DFT results

HfTiInN (space group P-3m1); r²SCAN; electric field gradient Vzz at Hf 9.50 ×10²¹ V/m²; EFG asymmetry parameter η at the Hf site 0.00; magnitude of e²qQ/h at the Hf site 774 MHz; highest nuclear quadrupole resonance frequency of hafnium 166 MHz; electric field gradient Vzz at Ti 1.77 ×10²¹ V/m²; EFG asymmetry parameter η at the Ti site 0.00